[r2SCAN] baddeleyite-type hafnium oxide, phosphorus incorporated on the oxygen sublattice, O_3c site, defect charge +1, P relaxed to an interstitial-like position next to the vacated site: displacement of P from the lattice site = 1.30 Å